Computed values

rVV10 predicts that ordered In0.25Ga0.75Te0.75Se0.25 [P3m1] has an elastic constant C44 of 7.81 GPa and an isotropic Poisson ratio (VRH) of 0.272.
PET-OMAD-S (machine-learned potential) gives Ag2Cu2MgSr [P-3m1] an elastic constant C44 of 16.98 GPa, an isotropic Poisson ratio (VRH) of 0.329, a vL (polycrystal) of 3.678 km s⁻¹, a transverse elastic wave velocity in the polycrystal of 1.856 km s⁻¹ and a θD^el of 228.2 K.
SevenNet-0+D3(BJ) (machine-learned potential) predicts that WIn2O6 [P-31m] has an elastic constant C44 of 107.4 GPa, a max. Γ phonon freq. (computed cell) of 812.9 1/cm, an isotropic Poisson ratio (VRH) of 0.314, a vL (polycrystal) of 6.245 km s⁻¹, a transverse elastic wave velocity in the polycrystal of 3.251 km s⁻¹ and a θD^el of 471.3 K.
SevenNet-l3i5 (machine-learned potential) gives InY2N [R-3m] an elastic constant C44 of 40.87 GPa, an isotropic Poisson ratio (VRH) of 0.327, a vL (polycrystal) of 4.756 km s⁻¹, a transverse elastic wave velocity in the polycrystal of 2.410 km s⁻¹ and a θD^el of 291.8 K.
PET-MAD-S 1.6 (machine-learned potential) predicts that BeCd4S2Te3 [R3m] has an elastic constant C44 of 13.88 GPa, an isotropic Poisson ratio (VRH) of 0.342, a vL (polycrystal) of 3.621 km s⁻¹, a transverse elastic wave velocity in the polycrystal of 1.776 km s⁻¹ and a θD^el of 194.4 K.
PET-MAD-S 1.6 (machine-learned potential) gives TaCu3S3Se [R3m] an elastic constant C44 of 30.73 GPa, an isotropic Poisson ratio (VRH) of 0.246, a vL (polycrystal) of 3.622 km s⁻¹, a transverse elastic wave velocity in the polycrystal of 2.101 km s⁻¹ and a θD^el of 250.7 K.
PET-OMat-S (machine-learned potential) predicts that SrLi4Sb2 [R-3m] has an elastic constant C44 of 17.39 GPa, an isotropic Poisson ratio (VRH) of 0.182, a vL (polycrystal) of 4.114 km s⁻¹, a transverse elastic wave velocity in the polycrystal of 2.564 km s⁻¹ and a θD^el of 294.3 K.
PET-OMat-S (machine-learned potential) predicts that ZnPbS2 [R-3m] has an elastic constant C44 of 22.51 GPa, an isotropic Poisson ratio (VRH) of 0.427, a vL (polycrystal) of 3.411 km s⁻¹, a transverse elastic wave velocity in the polycrystal of 1.218 km s⁻¹ and a θD^el of 148.3 K.
PET-OMAD-S (machine-learned potential) predicts that Zn2SrN2 [P-3m1] has an elastic constant C44 of 86.54 GPa, an isotropic Poisson ratio (VRH) of 0.222, a vL (polycrystal) of 6.083 km s⁻¹, a transverse elastic wave velocity in the polycrystal of 3.638 km s⁻¹ and a θD^el of 507.6 K.
PET-OMat-S (machine-learned potential) predicts that Ag2CuSbS4 [I-42m] has an elastic constant C44 of 24.91 GPa, an isotropic Poisson ratio (VRH) of 0.359, a vL (polycrystal) of 4.064 km s⁻¹, a transverse elastic wave velocity in the polycrystal of 1.905 km s⁻¹ and a θD^el of 224.9 K.
PET-MAD-S 1.6 (machine-learned potential) predicts that AlRu2P [P4/mmm] has an elastic constant C44 of 91.28 GPa, an isotropic Poisson ratio (VRH) of 0.283, a vL (polycrystal) of 6.545 km s⁻¹, a transverse elastic wave velocity in the polycrystal of 3.603 km s⁻¹ and a θD^el of 512.0 K.
SevenNet-l3i5 (machine-learned potential) predicts that Cd5OSe4 [I-4m2] has an elastic constant C44 of 19.10 GPa, an isotropic Poisson ratio (VRH) of 0.371, a vL (polycrystal) of 3.558 km s⁻¹, a transverse elastic wave velocity in the polycrystal of 1.611 km s⁻¹ and a θD^el of 180.9 K.
AM05 predicts that Li2KSb [Fm-3m] has an elastic constant C44 of 11.27 GPa, an isotropic Poisson ratio (VRH) of 0.248, a vL (polycrystal) of 3.788 km s⁻¹, a transverse elastic wave velocity in the polycrystal of 2.192 km s⁻¹ and a θD^el of 254.8 K.
PET-OMat-S (machine-learned potential) gives RbCsSe [P4_2/mmc] an elastic constant C44 of 3.78 GPa, an isotropic Poisson ratio (VRH) of 0.322, a vL (polycrystal) of 2.387 km s⁻¹, a transverse elastic wave velocity in the polycrystal of 1.222 km s⁻¹ and a θD^el of 111.9 K.
SevenNet-l3i5 (machine-learned potential) predicts that GaHf2C [R-3m] has an elastic constant C44 of 60.08 GPa, an isotropic Poisson ratio (VRH) of 0.305, a vL (polycrystal) of 4.277 km s⁻¹, a transverse elastic wave velocity in the polycrystal of 2.266 km s⁻¹ and a θD^el of 296.5 K.
PBEsol gives WV [Fd-3m] an elastic constant C44 of 59.15 GPa, an isotropic Poisson ratio (VRH) of 0.372, a vL (polycrystal) of 5.133 km s⁻¹, a transverse elastic wave velocity in the polycrystal of 2.319 km s⁻¹ and a θD^el of 320.3 K.
PBEsol gives NiPtSi [F-43m] an elastic constant C44 of 61.93 GPa, an isotropic Poisson ratio (VRH) of 0.397, a vL (polycrystal) of 4.896 km s⁻¹, a transverse elastic wave velocity in the polycrystal of 2.023 km s⁻¹ and a θD^el of 284.9 K.
MACE-MPA-0 (machine-learned potential) gives Ga5NP3As [R3m] an elastic constant C44 of 34.39 GPa, an isotropic Poisson ratio (VRH) of 0.311, an empirically estimated Vickers hardness of 5.153 GPa, a vL (polycrystal) of 5.249 km s⁻¹, a transverse elastic wave velocity in the polycrystal of 2.748 km s⁻¹ and a θD^el of 340.0 K.
PET-OMAD-S (machine-learned potential) predicts that GaPd2MgSr [I-4m2] has an elastic constant C44 of 28.91 GPa, an isotropic Poisson ratio (VRH) of 0.353, a vL (polycrystal) of 4.015 km s⁻¹, a transverse elastic wave velocity in the polycrystal of 1.914 km s⁻¹ and a θD^el of 234.7 K.
PET-OMat-S (machine-learned potential) gives ScCsC2S6 [R-3] an elastic constant C44 of 4.51 GPa, an isotropic Poisson ratio (VRH) of 0.333, a vL (polycrystal) of 3.623 km s⁻¹, a transverse elastic wave velocity in the polycrystal of 1.814 km s⁻¹ and a θD^el of 201.7 K.
SevenNet-0 (machine-learned potential) predicts that TlSiO3 [P-31m] has an elastic constant C44 of 14.42 GPa, an isotropic Poisson ratio (VRH) of 0.354, a vL (polycrystal) of 4.071 km s⁻¹, a transverse elastic wave velocity in the polycrystal of 1.936 km s⁻¹ and a θD^el of 261.1 K.
PET-MAD-S 1.6 (machine-learned potential) gives Zn3HgCd3Se7 [R3m] an elastic constant C44 of 17.04 GPa, an isotropic Poisson ratio (VRH) of 0.334, a vL (polycrystal) of 3.657 km s⁻¹, a transverse elastic wave velocity in the polycrystal of 1.826 km s⁻¹ and a θD^el of 205.2 K.
MACE-MPA-0 (machine-learned potential) predicts that Fe4Y3LaC4 [I4mm] has an elastic constant C44 of 37.77 GPa, an isotropic Poisson ratio (VRH) of 0.274, a vL (polycrystal) of 4.947 km s⁻¹, a transverse elastic wave velocity in the polycrystal of 2.759 km s⁻¹ and a θD^el of 373.0 K.
PBEsol gives In4GaAs2Bi3 [R3m] an elastic constant C44 of 15.71 GPa, an isotropic Poisson ratio (VRH) of 0.329, a vL (polycrystal) of 3.128 km s⁻¹, a transverse elastic wave velocity in the polycrystal of 1.578 km s⁻¹ and a θD^el of 164.8 K.
PET-OMat-S (machine-learned potential) predicts that InFe6Si [P4/mmm] has an elastic constant C44 of 120.4 GPa, an isotropic Poisson ratio (VRH) of 0.333, a vL (polycrystal) of 4.957 km s⁻¹, a transverse elastic wave velocity in the polycrystal of 2.480 km s⁻¹ and a θD^el of 358.3 K.
PBEsol gives Al2ScLa [Fm-3m] an elastic constant C44 of 74.09 GPa, an intraband plasma frequency ωp (isotropic average) of 3.517 eV, a ρ0λ averaged over transport directions of 22.07 10⁻¹⁶ Ω m², an isotropic Poisson ratio (VRH) of 0.236, a vL (polycrystal) of 5.208 km s⁻¹ and a transverse elastic wave velocity in the polycrystal of 3.061 km s⁻¹.
PBEsol predicts that NbVW2 [Fm-3m] has an elastic constant C44 of 61.36 GPa, an intraband plasma frequency ωp (isotropic average) of 7.744 eV, a ρ0λ averaged over transport directions of 6.680 10⁻¹⁶ Ω m², an isotropic Poisson ratio (VRH) of 0.361, a vL (polycrystal) of 5.078 km s⁻¹ and a transverse elastic wave velocity in the polycrystal of 2.365 km s⁻¹.
PET-OMat-S (machine-learned potential) predicts that NiIr4 [R-3m] has an elastic constant C44 of 157.6 GPa, an isotropic Poisson ratio (VRH) of 0.252, a vL (polycrystal) of 5.231 km s⁻¹, a transverse elastic wave velocity in the polycrystal of 3.011 km s⁻¹ and a θD^el of 414.1 K.
PET-MAD-S 1.6 (machine-learned potential) predicts that InSrCsCl6 [P312] has an elastic constant C44 of 6.79 GPa, an isotropic Poisson ratio (VRH) of 0.347, a vL (polycrystal) of 2.759 km s⁻¹, a transverse elastic wave velocity in the polycrystal of 1.336 km s⁻¹ and a θD^el of 134.1 K.
PBEsol gives Nb3HfC2N2 [P3m1] an elastic constant C44 of 147.3 GPa, an isotropic Poisson ratio (VRH) of 0.255, a vL (polycrystal) of 7.453 km s⁻¹, a transverse elastic wave velocity in the polycrystal of 4.277 km s⁻¹ and a θD^el of 627.4 K.
MACE-MPA-0 (machine-learned potential) predicts that Al2Ni2Ge [P-3m1] has an elastic constant C44 of 80.79 GPa, an isotropic Poisson ratio (VRH) of 0.276, a vL (polycrystal) of 6.407 km s⁻¹, a transverse elastic wave velocity in the polycrystal of 3.566 km s⁻¹ and a θD^el of 492.9 K.
PET-OMAD-S+D3(BJ) (machine-learned potential) predicts that ordered GaP0.2As0.8 [R3m] has an elastic constant C44 of 33.90 GPa, an isotropic Poisson ratio (VRH) of 0.273, an empirically estimated Vickers hardness of 5.894 GPa, a vL (polycrystal) of 4.883 km s⁻¹, a transverse elastic wave velocity in the polycrystal of 2.727 km s⁻¹ and a θD^el of 325.1 K.